First-principles data

We ran PBEsol on Na2Li4PSb [Pmm2] and found that its formation energy is -0.53 eV per atom.
When Zr4Au [I4/mmm] is calculated with r2SCAN+SOC, the formation energy is -0.26 eV per atom.